DFT results

We ran DFT (r2SCAN) on AuTa$_2$Ti (space group P4/nmm, No. 129) and found that its shear modulus of elasticity is 52 GPa and its E is 143 GPa.
We ran DFT (r2SCAN) on the (131) surface of Na3Sr2TaO6 (space group C2/m) (remark: on (131), with the saddle 0.08 eV below the gas) and found that its r²SCAN barrier height E$_b$ for dissociative chemisorption of gaseous H$_2$ is 0 eV.